First-principles data

Sb2SeTe2 [R3m] | rev-vdW-DF2 (remark: doubtful: the gap is so narrow that the bands may be inverted) | harmonic mean of the directional hole effective masses: 0.212 m0
ordered W1.5Mo0.5SO3 [Cm] | PBE+D3(BJ) | harmonic mean of the directional hole effective masses: 0.635 m0
ZnGeCl6 [C2] | r²SCAN+D3(BJ) (remark: doubtful) | harmonic mean of the directional hole effective masses: 1.856 m0
lead tetrafluoride (PbF4) [I4/mmm], atomically thin sheet, layer count 1 | r²SCAN+D3(BJ) (remark: doubtful) | harmonic mean of the directional hole effective masses: 4.304 m0
ordered Hg0.25Zn0.75Te0.75Se0.25 [Cm] | DFT (PBEsol) | harmonic mean of the directional hole effective masses: 0.125 m0 | E_mix (ref. HgZn3Se4 and HgZn3Te4, both Cm): 12.53 meV per atom
ordered Sn1.5Si1.5N4 [Pm] | DFT (PBEsol) (remark: doubtful) | harmonic mean of the directional hole effective masses: 2.096 m0
ordered WS1.5Te0.5 [Pmc2_1], atomically thin sheet, layer count 1 | r²SCAN+rVV10 (remark: doubtful) | harmonic mean of the directional hole effective masses: 3.005 m0
ScIn4AlN6 [Pm] | DFT (PBEsol) (remark: doubtful) | harmonic mean of the directional hole effective masses: 0.455 m0